compound  symmetry  system  theory  volume [Å³ per atom]
ecandrewsite (zinc metatitanate)  -  ε_biax = +2% in the (0001) plane  HSE06 hybrid DFT  10.6
TiIrRhIn  I-4m2  -  PET-MAD-S 1.6 (machine-learned potential)  15.6